tetragonal Y2Li2In (P4/mbm, No. 127) / LDA (remark: doubtful: it includes the strain energy of another functional's geometry) / formation energy: -0.16 eV/atom
tetragonal WPd3 (P4/mmm, No. 123) / MACE-MPA-0 (machine-learned potential) / formation energy: -0.11 eV/atom